r2SCAN+rVV10 gives cyclohexene adsorbed on α-cristobalite SiO2(101) with 4.9 single silanols per nm² (molecular adsorption, coverage 0.61 nm⁻²) (remark: this method missed its lab check) an energy of adsorption, negative when adsorption is favorable of -0.61 eV.